compound, space group, system, theory, remark, result
"cleavage of SiClN(C(CH₃)(NCH(CH₃)₂))(CH(CH₃)₂)* into N,N'-diisopropylacetamidinate (iPr-amd*) and SiCl* on Ni/Si-terminated NiSi(010) in the b < a < c setting", -, "iPr-amd: N,N'-diisopropylacetamidinate", r2SCAN+rVV10//rev-vdW-DF2, not checked against measurements, reaction energy (each species adsorbed separately) -0.79 eV
(0001) face of beta-Si₃N₄ carrying 6.0 NH₂ and 6.0 NH groups per square nanometer, -, "etch step (*N)2(*NH)ZrF + HF(g) → (*N)2ZrF2···*NH2 (HF adding across the Zr-N back bond (to *NH); Zr in place of the reacting Si atom; the site also has a dative bond to *NH), A_cell = 1.50 nm²", HSE06-D3(BJ)//r2SCAN+rVV10, not checked against measurements, adsorption energy before reaction (negative if bound) -0.69 eV; reaction energy (from the separated reactants to the product) -1.58 eV
monoclinic ZrO₂, P2₁/c, "Sc–Al complex (Sc_Zr–Al_Zr), charge -1, spin 1/2, about C1 symmetry, nucleus: O with 3 Zr at 2.05 to 2.19 Å, 2.77 Å from the atom with the most spin", r2SCAN on HSE06 geometries, this charge is never the stable one, quadrupole coupling eQVzz/h of ¹⁷O 0.95 MHz; net spin on the atom (in its Voronoi cell) 0.045 electrons
NiAl, Pm-3m, "Cu-O pair (Cu on Ni's site and O off-centre on a vacant Ni site), CsCl type structure, 108-site supercell, 3.30 Å apart, on lattice sites 4.05 Å apart, sharing 2 host neighbours, O beside 4 Al and 1 Ni", r2SCAN meta-GGA, -, change in the relaxation volume on pairing 0.2 Å³; largest displacement of a host atom 0.29 Å; Bader charge of Cu -1.44 e; shortest Cu-Al distance 2.51 Å; displacement of Cu off the lattice site 0.02 Å; Bader charge of O -1.72 e
W, Im3̄m, "Sb substituting for W at a ⟨100⟩ edge dislocation, ⟨100⟩(011) slip system, dislocation line along ⟨011⟩, one defect every 8.9 Å along the dislocation", DFT (PBEsol), -, distance from Sb to its nearest atom (in the bulk) 2.79 Å; Löwdin charge of Sb (in the bulk) 0.12 e
a-InGaZnO (In:Ga:Zn = 2:3:1), -, "O atom (bonded to 2 In and 1 Ga; 2.86 Å from the defect) at an O vacancy (charge 0; the missing O was bonded to 3 In; nearest metals In at 1.8 Å, In at 2.0 Å, In at 2.5 Å, Zn at 3.4 Å and Ga at 3.5 Å)", HSE06 on r2SCAN geometries, such values missed their lab check; a learned potential made the glass, quadrupole coupling C_Q of ¹⁷O 6.52 MHz
monoclinic HfO₂, -, "Zr–Si complex (Zr_Hf–Si_Hf), charge -1, spin 1/2, about C1 symmetry, nucleus: Zr with 7 O at 2.09 to 2.22 Å, part of the defect, 3.33 Å from the atom with the most spin", r2SCAN on HSE06 geometries, -, quadrupole coupling eQVzz/h of ⁹¹Zr 33.1 MHz; net spin on the atom (in its Voronoi cell) 0.009 electrons
4H-SiC, P6₃mc, "defect pair of a vacant Si site and a vanadium-for-Si substitution, first defect on the hexagonal (h) and second on the cubic (k) Si site, net magnetic moment 1 μB when the charge is 0 and 2 μB when it is -1", r2SCAN meta-GGA, the same atoms are lower as another defect; the spin is unsure; may be a broken-symmetry spin state; such energies were too low in their lab check, vertical emission energy if radiative (electron capture at charge 0) 1.21 eV; vertical photoionization energy (electron release from charge -1) 1.69 eV; vertical emission energy if radiative (hole capture at charge -1) 0.92 eV; vertical photoionization energy (hole release from charge 0) 1.40 eV
the reaction SiH3N(CH3)2* → SiH2N(CH3)2* + H* on Ru/Si-terminated CsCl-type RuSi(110) precovered with 6.2 CO per nm², -, 0.97 nm² cell, harmonic transition-state theory on RPBE//rev-vdW-DF2, "the surface itself rearranges; may be too fast, as any rise to the separated fragments isn't counted", "log10 of the reaction probability per collision from the gas (300 °C, if the layer doesn't block it) -15.3"
hydroxylated α-Al₂O₃(0001) (15.3 bridging OH/nm²), -, "band of the skeletal bend at CH bonded to two C and Ru (2 modes per cell) at the reacting site after the step Ru(chd)(CO)3 → Ru(chd)(CO)2* + CO (chd = 1,3-cyclohexadiene), 1.4 nm² per periodic cell", r2SCAN+rVV10, such values missed their lab check in r2SCAN+rVV10; the product may have lower forms, harmonic wavenumber (intensity-weighted mean) 602 cm-1
2H-MoS2, P63/mmc, "N on S's site next to Re on Mo's site, 2H polytype, at the measured lattice, charge 0, Cs symmetry, local vibrational mode: the 4th highest of 4, mostly of atoms other than the defect's N, in a phonon gap", r2SCAN meta-GGA, "its lab check passed, but had no case like this", harmonic wavenumber 248 cm-1
a-InGaZnO (In:Ga:Zn = 1:4:1), -, interstitial H (charge +1), r2SCAN meta-GGA, "not checked against measurements; a learned potential made the glass; without the cell's charged background, about 0.2 eV higher per unit of positive charge; with the core hole its sign may differ; some sites include a lasting rearrangement of the glass", "initial-state O 1s binding-energy shift (averaged over the O other than a hydroxyl's within 4 Å of the defect, relative to the same atoms without it, mean over 32 sites) 0.14 eV; initial-state O 1s binding-energy shift (averaged over the O other than a hydroxyl's within 4 Å of the defect, relative to the same atoms without it, lowest of 32 sites) 0.01 eV; initial-state O 1s binding-energy shift (averaged over the O other than a hydroxyl's within 4 Å of the defect, relative to the same atoms without it, highest of 32 sites) 0.22 eV"